According to r²SCAN, rhombohedral HfWTi2C4 [R3m, no. 160] has a density of states within about 0.2 eV of the Fermi energy of 0.230 states/eV per atom. At the MVS level, orthorhombic MnCoPtNi [Pmmm, no. 47] (under biaxial strain of -0.75% in the (001) plane) shows a density of states within about 0.2 eV of the Fermi energy of 0.890 states/eV per atom, an average v_F of 3.418 10⁵ m/s, a degree of spin polarisation around E_F of -62.98 % and a maximum atom-resolved spin moment of 3.675 Bohr magnetons. At the HSE level, tetragonal TiW2Sb [P42/mmc, no. 131] shows a density of states within about 0.2 eV of the Fermi energy of 0.408 states/eV per atom. At the HSE level, monoclinic YLu3Sb2S2 [Cm, no. 8] shows a density of states within about 0.2 eV of the Fermi energy of 0.327 states/eV per atom. At the r²SCAN level, Sn2WS5Se [P3m1] shows a density of states within about 0.2 eV of the Fermi energy of 0.201 states/eV per atom. At the HSE level, TiNbCu3Al [Amm2] (on the lattice of TiNbRu3Al) shows a density of states within about 0.2 eV of the Fermi energy of 0.397 states/eV per atom. According to GGA-PBEsol, PtPd [P-6m2] has a density of states within about 0.2 eV of the Fermi energy of 2.030 states/eV per atom, an average v_F of 2.864 10⁵ m/s, an orientationally averaged unscreened plasma frequency of 6.464 eV, an intraband plasma frequency ω_p (E ∥ ab) of 7.131 eV, an intraband plasma frequency ω_p (E ∥ c) of 4.861 eV and a direction-averaged ρλ of 4.741 10⁻¹⁶ Ω m². According to optPBE-vdW, cubic Ti6PtAl [Pm-3, no. 200] has a density of states within about 0.2 eV of the Fermi energy of 1.512 states/eV per atom. According to HSE, orthorhombic Ba2Au2Sn [Immm, no. 71] (under biaxial strain of -3% in the (100) plane) has a density of states within about 0.2 eV of the Fermi energy of 0.241 states/eV per atom, a strain energy of 12.81 meV atom⁻¹ and a mean in-plane normal stress in the tension-positive convention of -2.424 GPa. According to rev-vdW-DF2, orthorhombic NbWAu8 [Cmmm, no. 65] has a density of states within about 0.2 eV of the Fermi energy of 0.468 states/eV per atom. According to rSCAN, L12 Pt3Cu [Pm-3m, no. 221] has a density of states within about 0.2 eV of the Fermi energy of 0.848 states/eV per atom and an energy difference ΔE with respect to the Cmmm phase of 6.19 meV atom⁻¹. At the DFT-LDA level, tetragonal Sr2ZnGa3Al4 [P-4m2, no. 115] shows a density of states within about 0.2 eV of the Fermi energy of 0.196 states/eV per atom.